Calculated properties

When intermetallic Ta3W2Ru (space group P4/mmm) is calculated with SevenNet-0 (machine-learned potential), the formation energy is -0.3 eV/atom.
We ran PET-OMat-S (machine-learned potential) on HgZnSeTe (space group P3m1) and found that its formation energy is -0.3 eV/atom.
When Si3C2 (space group Cm) (+0.8% equibiaxial strain in (001)) is calculated with DFT-PBEsol, the calculated energy band gap is 0.0 eV.
We ran RPA@r2SCAN on yttrium nickel germanide (YNi4Ge) (space group Cmmm) and found that its formation energy is -0.5 eV/atom.
We ran DFT-PBEsol on CaC2-type BaO2 (sheared by +4.5% between the [001] and [110] axes) and found that its lowest Γ-point phonon frequency excluding acoustic modes (imaginary reported as negative) is 162.4 cm^-1, its one-third of the trace of the high-frequency dielectric tensor is 3.685 and its zero-frequency electronic refractive index (directional average) is 1.920. As measured, unstrained BaO2 (I4/mmm) has a refractive index of 1.775 (at 589 nm, middle principal value).
We ran DFT-r2SCAN on intermetallic RuCoAl (space group Cmcm) (+1.6% biaxial (001) strain at constant perpendicular cell length) (remark: without LO-TO splitting) and found that its ω_max(Γ) is 405 cm^-1.
When intermetallic RuPtGaAl (space group F-43m) is calculated with MACE-MPA-0 (machine-learned potential), the Voigt–Reuss–Hill shear modulus is 60.69 GPa, the VRH-averaged elastic modulus E is 167.0 GPa, the elastic constant C11 is 271.0 GPa, the elastic constant C12 is 199.9 GPa, the elastic constant C44 is 86.84 GPa and the ν (Hill average) is 0.376.
When intermetallic AuCd (space group Pnma) (same cell size and shape as AuGa) is calculated with DFT-r2SCAN, the lowest Γ-point phonon frequency excluding acoustic modes (imaginary reported as negative) is 46.59 cm^-1.
When intermetallic Ir4Ni (space group Immm) is calculated with mBEEF, the calculated energy band gap is 0.0 eV.
We ran DFT-r2SCAN on In4NPAs2 (space group R3m) and found that its atomic volume is 24 Å³ per atom.
We ran DFT-HSE06 on Pt2Rh3Au4 (space group Fmm2) and found that its net spin moment is 0.5 μ_B/atom.
We ran DFT (LDA) on intermetallic MgLa2Al (space group Fm-3m) and found that its elastic constant C44 is 45.31 GPa, its ν (Hill average) is 0.258, its isotropic aggregate V_P is 4.053 km/s, its transverse acoustic velocity v_T in polycrystalline form is 2.315 km/s and its θ_D from the mean sound velocity is 255.7 K.
We ran DFT-r2SCAN on intermetallic Bi8Pd3Rh (space group C2/m) (remark: doubtful: the cell and its end members may not have kept one structure) and found that its mixing enthalpy with respect to I4/mmm Bi2Pd and I4/mmm Bi2Rh is -10.54 meV per atom.
We ran DFT (LDA) on lanthanum rhodium aluminum silicide (LaRhAl4Si2) (space group P4/mmm) and found that its DOS within ~0.2 eV of E_F is 0.317 states/eV per atom.
We ran r2SCAN+D3(BJ) on ZrSn2S4Se2 (space group Cm) (+1.5% biaxial (010) strain at constant perpendicular cell length) and found that its calculated energy band gap is 0.7 eV.
We ran DFT-r2SCAN on Cd2SnSiBi4 (space group I-42m) and found that its DOS within ~0.2 eV of E_F is 0.216 states/eV per atom.